| Formula | System | Functional | Remark | Result |
|---|---|---|---|---|
| amorphous indium zinc oxide with an atomic In:Zn ratio of 2:1 | In atom (bonded to 5 O; 3.69 Å from the defect) at interstitial H (charge -1; as a hydroxyl; nearest metals In at 2.4 Å, In at 2.6 Å, Zn at 2.7 Å, Zn at 2.7 Å and In at 2.8 Å) | HSE06 on r²SCAN geometries | such values missed their lab check, which had only other elements; a learned potential made the glass; it may ionize in a larger cell; metals trap two of the electrons, and in HSE06 such forms are almost never as stable as charge +1 | quadrupole coupling C_Q of ¹¹⁵In -162 MHz |
| amorphous mixed oxide of indium, gallium and zinc in the atomic proportions 3:2:1 | In atom (bonded to 5 O; 3.32 Å from the defect) at interstitial H (charge -1; as H on metal; nearest metals Zn at 1.7 Å, Zn at 1.8 Å, Ga at 3.1 Å, Zn at 3.1 Å and Ga at 3.2 Å) | HSE06 on r²SCAN geometries | such values missed their lab check, which had only other elements; a learned potential made the glass; usually not the lowest form at this charge | quadrupole coupling C_Q of ¹¹⁵In 178 MHz |
| amorphous indium gallium oxide with an atomic In:Ga ratio of 3:1 | In atom (bonded to 6 O; 2.49 Å from the defect) at interstitial H (charge +1; as a hydroxyl; nearest metals Ga at 2.5 Å, In at 2.5 Å, In at 2.6 Å, In at 2.6 Å and In at 3.1 Å) | LAK on r²SCAN geometries | such values missed their lab check, which had only other elements; a learned potential made the glass | quadrupole coupling C_Q of ¹¹⁵In -264 MHz |
| amorphous indium zinc oxide with an atomic In:Zn ratio of 5:1 | In atom (bonded to 5 O; 3.18 Å from the defect) at interstitial H (charge -1; as H on metal; nearest metals In at 1.9 Å, In at 1.9 Å, In at 3.2 Å, In at 3.2 Å and In at 3.5 Å) | HSE06 on r²SCAN geometries | such values missed their lab check, which had only other elements; a learned potential made the glass; usually not the lowest form at this charge; includes a lasting rearrangement of the glass | quadrupole coupling C_Q of ¹¹⁵In 203 MHz |
| amorphous indium zinc oxide with an atomic In:Zn ratio of 1:1 | In atom (bonded to 5 O; to 4 O without the defect; 3.03 Å from the defect) at an O vacancy (charge +2; the missing O was bonded to 2 In and 2 Zn; nearest metals Zn at 2.1 Å, In at 2.3 Å, Zn at 2.5 Å, In at 3.0 Å and In at 3.6 Å) | LAK on r²SCAN geometries | such values missed their lab check, which had only other elements; a learned potential made the glass; includes a lasting rearrangement of the glass | quadrupole coupling C_Q of ¹¹⁵In -333 MHz |
| amorphous In-Ga oxide (In:Ga = 1:2) | In atom (bonded to 5 O at 2.10 to 2.21 Å), defect-free, quenched sample 8 | DFT (r2SCAN) | such values missed their lab check, which had only other elements; a learned potential made the glass | quadrupole coupling C_Q of ¹¹⁵In -191 MHz; field-gradient asymmetry η 0.82 |
| amorphous indium gallium oxide with an atomic In:Ga ratio of 2:1 | In atom (bonded to 6 O; 2.65 Å from the defect) at an O vacancy holding two H (charge +2; as one H on metal and a hydroxyl; the missing O was bonded to 1 In and 2 Ga; nearest metals Ga at 2.0 Å, Ga at 2.1 Å, In at 2.4 Å, In at 3.0 Å and Ga at 3.7 Å) | LAK on r²SCAN geometries | such values missed their lab check, which had only other elements; a learned potential made the glass | quadrupole coupling C_Q of ¹¹⁵In 252 MHz |
| amorphous indium zinc oxide with an atomic In:Zn ratio of 1:5 | In atom (bonded to 5 O at 2.07 to 2.26 Å), non-defective cell, melt-quench realization 6 | DFT (r2SCAN) | such values missed their lab check, which had only other elements; a learned potential made the glass | quadrupole coupling C_Q of ¹¹⁵In -156 MHz; field-gradient asymmetry η 0.82 |
| amorphous mixed oxide of indium, gallium and zinc in the atomic proportions 3:1:1 | In atom (bonded to 6 O; 3.47 Å from the defect) at interstitial H (charge -1; as a hydroxyl; nearest metals Zn at 2.5 Å, In at 2.6 Å, In at 2.6 Å, Ga at 2.6 Å and In at 2.9 Å) | DFT (r2SCAN) | such values missed their lab check, which had only other elements; a learned potential made the glass; metals trap two of the electrons, and in HSE06 such forms are almost never as stable as charge +1; includes a lasting rearrangement of the glass | quadrupole coupling C_Q of ¹¹⁵In 223 MHz; field-gradient asymmetry η 0.65 |
| amorphous mixed oxide of indium, gallium and zinc in the atomic proportions 4:1:1 | In atom (with a share of the trapped electrons; neighbours O at 2.10, 2.12, 2.21 and 2.25 Å; H at 2.35 Å; nearest metal In at 2.99 Å; 1.93 Å from the defect) at an O vacancy with one H 2.5 Å away (charge -1; as H on metal; the missing O was bonded to 4 In; the metals nearest to the vacant site are In at 1.9 Å, In at 2.0 Å, In at 2.0 Å, In at 2.4 Å and In at 3.7 Å) | HSE06 on r²SCAN geometries | such values missed their lab check, which had only other elements; a learned potential made the glass; the structure isn't a minimum in HSE06; it may ionize in a larger cell; metals trap two of the electrons, and in HSE06 such forms are almost never as stable as charge +1; includes a lasting rearrangement of the glass | quadrupole coupling C_Q of ¹¹⁵In -216 MHz; field-gradient asymmetry η 0.45 |
| amorphous mixed oxide of indium, gallium and zinc in the atomic proportions 2:3:1 | In atom (with a share of the trapped electrons; neighbours O at 2.10, 2.12 and 2.15 Å; nearest metal In at 2.72 Å; 2.02 Å from the defect) at an O vacancy (charge 0; the missing O was bonded to 3 In; nearest metals In at 1.8 Å, In at 2.0 Å, In at 2.5 Å, Zn at 3.4 Å and Ga at 3.5 Å) | DFT (r2SCAN) | such values missed their lab check, which had only other elements; a learned potential made the glass | quadrupole coupling C_Q of ¹¹⁵In -292 MHz; field-gradient asymmetry η 0.76 |
| amorphous phase of InGaZnO$_{4}$ (270 K/ps quench) | In atom (bonded to 5 O; 3.80 Å from the defect) at an O vacancy with one H 2.3 Å away (charge -1; as H on metal; the missing O was bonded to 2 In and 2 Zn; the metals nearest to the vacant site are Zn at 1.6 Å, In at 1.8 Å, Zn at 1.9 Å, In at 2.3 Å and Ga at 3.4 Å) | DFT (r2SCAN) | such values missed their lab check, which had only other elements; a learned potential made the glass; it may ionize in a larger cell; metals trap two of the electrons, and in HSE06 such forms are almost never as stable as charge +1 | quadrupole coupling C_Q of ¹¹⁵In 315 MHz; field-gradient asymmetry η 0.41 |